Simulation summary

transition-state theory on rev-vdW-DF2//r2SCAN+rVV10 gives the reaction Cl* + H* → HCl(g) (recombinative desorption) with one atom from each of two neighbouring top atoms that aren't dimerised (GeH-Cl and GeH-H) on H-terminated Si(001)-(2×1) except at the reaction site (2.36 nm² cell) (remark: r2SCAN+rVV10 missed its lab check on barriers; a higher saddle may lie on the way; a lower path may exist; the surface rearranged as it relaxed) a log10 of the rate constant in s⁻¹ at 400 °C of 1.8, a log10 of the rate constant in s⁻¹ at 600 °C of 4.4, a log10 of the rate constant in s⁻¹ at 800 °C of 6.0 and a log10 of the rate constant in s⁻¹ at 1000 °C of 7.1.

transition-state theory on RPBE//r2SCAN+rVV10 gives the reaction O-AlMe(OiPr)* + H2O → O-Al(OH)(OiPr)* + CH4 (co-reactant's ligand exchange; following O-H* + AlMe2(OiPr) → O-AlMe(OiPr)* + CH4; the grafted Al is bonded to one O and one OH of the surface) on α-cristobalite SiO2(101) with 4.9 single silanols per nm² (1.63 nm² cell) (remark: r2SCAN+rVV10 missed its lab check on barriers; a lower path may exist) a log₁₀ of the first-order rate constant for reaction from the adsorbed state, in s⁻¹, at 300 °C of 3.5 and a log₁₀ of the first-order rate constant for reaction from the adsorbed state, in s⁻¹, at 400 °C of 4.9.

transition-state theory on RPBE//r2SCAN+rVV10 gives the etch step *TiI2 + *I → TiI3(g) (the Ti is an adatom, and takes I from the terrace) on Ti(0001) with 0.8 I/nm² on the terrace (1.19 nm² cell) (remark: not checked against measurements; a higher saddle may lie on the way; its electronic state is in doubt; r2SCAN+rVV10's magnetism here may be an artefact; the products lie above the transition state) a log10 of the rate constant for crossing the barrier (in s⁻¹) at 25 °C of 10.4, a log10 of the rate constant for crossing the barrier (in s⁻¹) at 250 °C of 11.3 and a log10 of the rate constant for crossing the barrier (in s⁻¹) at 600 °C of 11.7.

transition-state theory on ωB97M-V//r2SCAN+rVV10 gives the reaction SiHCl3(g) → SiHCl2* + Cl* (dissociative adsorption) at the two atoms of one dimer (bare Si and bare Si) on H-passivated Si(001)-2×1, except at the reaction site, with a single subsurface Ge atom just below that site (2.36 nm² cell) (remark: r2SCAN+rVV10 missed its lab check on barriers) a log₁₀ of the first-order rate constant for reaction from the adsorbed state, in s⁻¹, at 800 °C of 10.9 and a log₁₀ of the first-order rate constant for reaction from the adsorbed state, in s⁻¹, at 1000 °C of 11.1.

transition-state theory on RPBE//r2SCAN+rVV10 predicts that the reaction O-H* + O-MoCl4* → (O)2MoCl3* + HCl (later ligand exchange; following O-H* + MoCl5 → O-MoCl4* + HCl; the grafted Mo is bonded to one O of the surface) on OH-terminated α-Al2O3(0001) with a bridging-OH coverage of 15.3 per nm² (1.37 nm² cell) (remark: r2SCAN+rVV10 missed its lab check on barriers) has a log10 of the rate constant in s⁻¹ at 100 °C of -4.6, a log10 of the rate constant in s⁻¹ at 200 °C of -1.1, a log10 of the rate constant in s⁻¹ at 300 °C of 1.1 and a log10 of the rate constant in s⁻¹ at 400 °C of 2.7.

transition-state theory on rev-vdW-DF2//r2SCAN+rVV10 gives the etch step *AlCl + *Cl → AlCl2(g) (the Al is an adatom, and takes Cl from the terrace) on RuAl(110) with 6.0 Cl per nm² on its terrace (1.00 nm² cell) (remark: not checked against measurements; its electronic state is in doubt; r2SCAN+rVV10's magnetism here may be an artefact; the products lie above the transition state) a log10 of the rate constant for crossing the barrier (in s⁻¹) at 25 °C of 9.3, a log10 of the rate constant for crossing the barrier (in s⁻¹) at 250 °C of 10.9 and a log10 of the rate constant for crossing the barrier (in s⁻¹) at 600 °C of 11.7.

transition-state theory on rev-vdW-DF2//r2SCAN+rVV10 predicts that the reaction Sb (second layer) + Ge (top layer) → Sb (top layer) + Ge (second layer) (direct exchange between the top two layers; the two bonded atoms swap places directly, with no adatom or vacancy to help) on clean (001) surface of germanium with 2×1 periodicity (2.56 nm² cell) (remark: not checked against measurements; a bare dimer is flat rather than buckled in some state; the reference surface relaxed to a lower form) has a log10 of the rate constant in s⁻¹ at 300 °C of 6.0, a log10 of the rate constant in s⁻¹ at 400 °C of 7.1 and a log10 of the rate constant in s⁻¹ at 500 °C of 7.9.

transition-state theory on ωB97M-V//r2SCAN+rVV10 predicts that the reaction O-HfBr3* + H2O → O-HfBr2(OH)* + HBr (co-reactant's ligand exchange; following O-H* + HfBr4 → O-HfBr3* + HBr; the grafted Hf is bonded to two O and one OH of the surface) on m-HfO2(-111) surface with mixed hydroxylation, 2.3 bridging and 2.3 terminal OH per nm² (1.31 nm² cell) (remark: r2SCAN+rVV10 missed its lab check on barriers; a higher saddle may lie on the way; a lower path may exist; other bonds change too; the barrier may be largely the molecule's release from another site; the products lie above the transition state) has a log₁₀ of the first-order rate constant for reaction from the adsorbed state, in s⁻¹, at 100 °C of -7.7, a log₁₀ of the first-order rate constant for reaction from the adsorbed state, in s⁻¹, at 200 °C of -3.2, a log₁₀ of the first-order rate constant for reaction from the adsorbed state, in s⁻¹, at 300 °C of -0.3 and a log₁₀ of the first-order rate constant for reaction from the adsorbed state, in s⁻¹, at 400 °C of 1.7.